Computed values

According to GLLB-SC, Si2C3 in C2/m (-1% uniaxial strain along [100]) has an average electron effective mass of 0.61 m0.